Computed values

HSE06 on r2SCAN geometries predicts that an O atom (neighbours Ga at 1.87 Å (which has 6 O), In at 2.08 Å (6 O), In at 2.12 Å (5 O); 3.84 Å from the defect) at an O vacancy (charge +2; the missing O was bonded to 2 In and 2 Zn; nearest metals In at 1.8 Å, Zn at 2.0 Å, Zn at 2.3 Å, In at 3.0 Å and Ga at 3.3 Å) in amorphous In-Ga-Zn oxide (In:Ga:Zn = 2:3:1) (remark: such values missed their lab check; a learned potential made the glass) has a quadrupole coupling C_Q of ¹⁷O of 4.85 MHz and a field-gradient asymmetry η of 0.77.
r2SCAN gives the 11 O atoms (those within 4 Å of the defect) at an O vacancy (charge +2; the missing O was bonded to 1 In and 2 Ga; nearest metals In at 2.4 Å, Ga at 2.4 Å, Zn at 2.7 Å, Zn at 2.8 Å and Zn at 3.0 Å) in amorphous In-Ga-Zn-O (In:Ga:Zn = 1:2:1) (remark: not checked against measurements; a learned potential made the glass; without the cell's charged background, about 0.2 eV higher per unit of positive charge) a mean initial-state O 1s binding-energy shift (relative to the same atoms without the defect) of 0.03 eV.
HISS gives interstitial H in amorphous In-Hf-Zn oxide (In:Hf:Zn = 3:1:2) (145-atom sample no. 5, Fermi level at the conduction band minimum, against ½H2) (remark: a learned potential made the glass; not checked against measurements) a formation energy at the most stable site (charge +1) of -0.49 eV and a formation energy at the most stable site (charge -1, counting only the hydride at -1) of 0.13 eV.
HSE06 gives an O-on-N substitution complexed with a vacant B site in zinc-blende BN (charge 0, spin 1, about C3v symmetry, nucleus: N with 4 B at 1.56 to 1.58 Å, 2.46 Å from the atom with the most spin, mean of 6 alike) a principal ¹⁴N hyperfine value (smallest in size) of 1.94 MHz, a principal ¹⁴N hyperfine value (middle in size) of 1.96 MHz, a principal ¹⁴N hyperfine value (largest in size) of 5.34 MHz and a core-polarization part of the isotropic ¹⁴N hyperfine coupling of -1.02 MHz.
ωB97X-D3(BJ) predicts that gaseous MoF5(hmds)⁻ (doublet, anion of: (bis(trimethylsilyl)amido)pentafluoromolybdenum) has a Hirshfeld charge on the Mo atom of 0.91 e, a least positive Hirshfeld charge on one F atom of -0.35 e, a most positive Hirshfeld charge on one F atom of -0.26 e, a Hirshfeld charge on the bis(trimethylsilyl)amido ligand of -0.49 e, a Hirshfeld spin population on the Mo atom of 0.81 and a lowest Hirshfeld spin population on one F atom of 0.01.
HSE06 at r2SCAN's lattice predicts that antisite Ga on the As sublattice complexed with an O-on-As substitution in ZB GaAs (charge +1, C1 symmetry, local vibrational mode: the highest of 2) (remark: the ground state's spin is unsure; the cell may be too small) has a harmonic wavenumber (64-site cell, one k-point) of 463 cm-1.
PBEsol on r2SCAN geometries gives the recoil ejection of MgCl from the surface of MgO(100) with each replaced O exchanged for 2 Cl, 0.7 per nm², starting from the bare surface (kick along the outward normal to the group MgCl as a whole with ligands that it shared with its neighbours, which has 4 Mg-O and 3 Cl-Mg bonds to the surface and whose Mg lies 2.45 Å below the highest atom, 1.41 nm² cell at 0 K) (remark: not checked against measurements) a frozen-atom removal energy (to take neutral MgCl far away with every atom frozen) of 10.16 eV.
G0W0@ωB97X-D3(BJ)//ωB97X-D3(BJ) predicts that gaseous Ge(OH)2 (name: dihydroxogermanium) has a binding energy of occupied level 7 (counted from the highest, with levels of like energy grouped) of 18.5 eV.